Computed values

CsAgCuVTe4 (Pna2_1) by r2SCAN+rVV10 -> heat of formation -0.5 eV per atom